formula; space group; system; functional; result
Ti₂VO₄; Fdd2; temperature: 300; Boltzmann equation in the hybrid HSE06; "mean ratio of phonon linewidth to phonon frequency at 300 K from the Boltzmann equation with HSE06 force constants 1.45 %; coherence fraction κC/κL at 300 K (HSE06, BTE) 4.96 %"
Ta5W3; P4/mmm; (102) surface; r2SCAN+rVV10; γ_surf 3.55 J m-2
MgPdZn₂; Fm3̄m; -; r2SCAN+rVV10; "current spin polarization P (majority minus minority) 0.00 %; rms Fermi velocity 12.45 10⁵ m/s; minimum plasma frequency over all directions 8.59 eV; ρ × λ 8.4 10⁻¹⁶ Ω m²; ρλ along the best axis 8.4 10⁻¹⁶ Ω m²; product of bulk resistivity and mean free path along the least favourable axis 8.4 10⁻¹⁶ Ω m²"
Fe6Co; R-3m; (11-20) surface; DFT (r2SCAN); γ_surf 2.58 J m-2
K3Se2S; P-62m; -; DFT (r2SCAN); "effective electron mass mn* in the direction of lowest mass 0.15 m0; largest principal value of the conduction-band effective mass tensor 2.82 m0; energy separation to the next conduction band at the CBM 0.32 eV; smallest vertical gap to the next band up among states near the conduction band edge 0.18 eV; absolute CBM offset between spin channels 0.00 eV; lowest hole effective mass in any crystal direction 1.01 m0"
CrGeSe₃; R3̄; -; r2SCAN+rVV10; atomic volume 22.6 Å^3/atom
CaGa4O7; C2/c; temperature: 300; Boltzmann equation in the hybrid HSE06; "mean phonon thermal conductivity at 300 K from Boltzmann transport with the HSE06 hybrid functional 8.45 W m⁻¹ K⁻¹; κL along the lowest-κ direction at 300 K (HSE06, BTE) 7.14 W m⁻¹ K⁻¹; lattice thermal conductivity anisotropy ratio κ_max/κ_min at 300 K (BTE, HSE06) 1.55; mean ratio of phonon linewidth to phonon frequency at 300 K from the Boltzmann equation with HSE06 force constants 1.20 %; coherence fraction κC/κL at 300 K (HSE06, BTE) 5.39 %"
Ti₄AlN₂; Cmcm; -; DFT (r2SCAN); "ξ_clean (r²SCAN) 1858 nm; λL (clean limit, r2SCAN) 74 nm; λ⟨ω²⟩ (r2SCAN) 528 meV²; Allen–Dynes logarithmic average frequency 31.6 meV"